Simulation summary

tetragonal AgCuZnGeTe4 [I-4, tetragonal] by r²SCAN+SOC => N(E) within ~0.4 eV of E_F 0.132 states/eV per atom
tetragonal TaMo2CrN2 [P4mm, tetragonal], O_N (next to 4 Cr, 1 Mo and 1 Ta), 1 out of 8 by GGA-PBEsol => N(E) within ~0.4 eV of E_F 0.486 states/eV per atom, spin polarization around the Fermi energy 26.53 %, total spin moment m_s of the cell 7.214 Bohr magnetons, maximum spin magnetic moment on a single atom 1.911 Bohr magnetons
CaCo4Cu3O12 [Im-3] by r²SCAN => N(E) within ~0.4 eV of E_F 0.310 states/eV per atom, spin polarization around the Fermi energy 12.49 %, maximum spin magnetic moment on a single atom 1.533 Bohr magnetons
triclinic Hf2Ta3NbC6 [P-1, triclinic] by HSE03 => N(E) within ~0.4 eV of E_F 0.248 states/eV per atom
tetragonal MgIn2 [I4/mmm, tetragonal] by AM05 => N(E) within ~0.4 eV of E_F 0.433 states/eV per atom
Al4Zr2C5 [R-3m], Ru substituting for Zr, 1 in 8 by AM05 => N(E) within ~0.4 eV of E_F 0.221 states/eV per atom
tetragonal Mg2Y3Sc [P4/mmm, tetragonal], neutral Sc_Mg, cell size N_atoms = 54 by WC => N(E) within ~0.4 eV of E_F 1.403 states/eV per atom
triclinic Y3RhGe3 [P-1, triclinic], neutral V_Ge (next to 1 Ge, 1 Rh and 7 Y), cell size N_atoms = 28 by r²SCAN => N(E) within ~0.4 eV of E_F 0.591 states/eV per atom
monoclinic Pt3Ni5Ge3Si5 [Cm, monoclinic], Ru_Ni (next to 3 Ge, 3 Ni, 1 Pt and 3 Si), 1 out of 10 by r²SCAN+rVV10 => N(E) within ~0.4 eV of E_F 0.285 states/eV per atom
trigonal Zr3CuAl3Si2 [P31m, trigonal], neutral Zr_Cu, cell size N_atoms = 54 by HSE => N(E) within ~0.4 eV of E_F 0.400 states/eV per atom
Ta2Ru3IrAl2 [P4mm] by SOGGA11 => N(E) within ~0.4 eV of E_F 0.549 states/eV per atom
tetragonal Fe3Co2 [I4/mmm, tetragonal], neutral Fe_Co, cell size N_atoms = 25 by r²SCAN => N(E) within ~0.4 eV of E_F 0.350 states/eV per atom, spin polarization around the Fermi energy -25.83 %, total spin moment m_s of the cell 61.38 Bohr magnetons, maximum spin magnetic moment on a single atom 3.050 Bohr magnetons
cubic GdFe2 [Fd-3m, cubic], neutral C_i, cell size N_atoms = 24 by GGA-PBEsol => N(E) within ~0.4 eV of E_F 1.130 states/eV per atom, spin polarization around the Fermi energy -27.74 %, total spin moment m_s of the cell 78.3 Bohr magnetons, maximum spin magnetic moment on a single atom 6.788 Bohr magnetons
hexagonal Ir2Co3 [P-6m2, hexagonal], Ni_Ir (site 1 of 2), Ni doping level: 25% by r²SCAN => N(E) within ~0.4 eV of E_F 0.887 states/eV per atom, spin polarization around the Fermi energy -37.34 %, total spin moment m_s of the cell 13.86 Bohr magnetons, maximum spin magnetic moment on a single atom 2.036 Bohr magnetons
tetragonal In5Se8 [I-4m2, tetragonal] by GGA-PBEsol (remark: doubtful: the cells may differ in a second way, such as a distortion that only some of them made, so their differences needn't come from the stated change) => N(E) within ~0.4 eV of E_F 0.569 states/eV per atom
monoclinic Ti4PdS8 [C2/m, monoclinic] by BEEF-vdW => N(E) within ~0.4 eV of E_F 0.388 states/eV per atom
tetragonal CrRu2Zn [P4/mmm, tetragonal], neutral O_i, cell size N_atoms = 32 by GGA-PBEsol => N(E) within ~0.4 eV of E_F 0.813 states/eV per atom
Y6FeIn2 [P-62m], neutral In vacancy, 27-atom cell by GGA-PBEsol => N(E) within ~0.4 eV of E_F 1.179 states/eV per atom, total spin moment m_s of the cell 0.000 Bohr magnetons, maximum spin magnetic moment on a single atom 0.000 Bohr magnetons
hexagonal Fe6SiSnGe [P-6, hexagonal] by GGA-PBEsol => N(E) within ~0.4 eV of E_F 0.807 states/eV per atom, spin polarization around the Fermi energy -68.34 %, maximum spin magnetic moment on a single atom 2.312 Bohr magnetons, E_MCA (positive: easy axis, negative: easy plane) -0.034 meV/atom, MAE density (easy axis if positive) -0.427 MJ/m³, element-resolved orbital moment for the most magnetic element 0.056 Bohr magnetons
tetragonal TiCuSb [I4/mmm, tetragonal], neutral V_Ti, cell size N_atoms = 30 by r²SCAN => N(E) within ~0.4 eV of E_F 0.511 states/eV per atom
tetragonal MgFe4Sn6 [I-42m, tetragonal] by BEEF-vdW => N(E) within ~0.4 eV of E_F 0.739 states/eV per atom, spin polarization around the Fermi energy -29.66 %, maximum spin magnetic moment on a single atom 1.834 Bohr magnetons
orthorhombic SrNi2Ga2 [Cmme, orthorhombic], Co_Ni (5-fold site), 1 out of 12 by r²SCAN+rVV10 => N(E) within ~0.4 eV of E_F 0.602 states/eV per atom
Ti7VSi8 [Pmmm] by r²SCAN => N(E) within ~0.4 eV of E_F 0.594 states/eV per atom
Co2Ni2InSb [P-6m2], neutral In vacancy, 36-atom cell by GGA-PBEsol (remark: not the ground state) => N(E) within ~0.4 eV of E_F 1.149 states/eV per atom, spin polarization around the Fermi energy -50.09 %, maximum spin magnetic moment on a single atom 1.269 Bohr magnetons
orthorhombic CaAgGe2 [Pnma, orthorhombic] by GAM => N(E) within ~0.4 eV of E_F 0.296 states/eV per atom
monoclinic Ca3Au2Ga7 [C2/m, monoclinic] by HSE12 => N(E) within ~0.4 eV of E_F 0.274 states/eV per atom
cubic Mg2Sc6CO [Fm-3m, cubic], neutral V_C, cell size N_atoms = 40 by DFT-LDA (remark: doubtful: the average over energy may be far from the value at the Fermi level itself, and can even change the other way) => N(E) within ~0.4 eV of E_F 0.989 states/eV per atom
hexagonal CaZnGe [P6_3/mmc, hexagonal], neutral V_Ge, cell size N_atoms = 24 by DFT-LDA => N(E) within ~0.4 eV of E_F 0.353 states/eV per atom
tetragonal SrMgZnGa2 [I-4m2, tetragonal], Al_Ga, Al doping level: 25% by r²SCAN => N(E) within ~0.4 eV of E_F 0.405 states/eV per atom
Cu [Fm-3m], V substituting for Cu, 6.25% V by TM => N(E) within ~0.4 eV of E_F 0.448 states/eV per atom, spin polarization around the Fermi energy 14.79 %, total spin moment m_s of the cell 2.475 Bohr magnetons, maximum spin magnetic moment on a single atom 1.711 Bohr magnetons
rhombohedral Sc4Ag2CuAl [R-3m, rhombohedral], neutral Ag_Sc (8-fold site), cell size N_atoms = 32 by HSE => N(E) within ~0.4 eV of E_F 0.548 states/eV per atom
YPdBC [P4/nmm], neutral Pd-on-Y antisite, 32-atom cell by DFT-LDA => N(E) within ~0.4 eV of E_F 0.249 states/eV per atom